Calculated properties

Within r²SCAN+rVV10, the 189Os Mössbauer spectrum of Rb6OsP4 (P63mc) is found to have an isomer shift against a source of ¹⁸⁹Ir (Os) of -1.27 mm/s.

Within r²SCAN+rVV10, Cs4InBr5 (I4) is found to have a volume of 44 Å³/atom.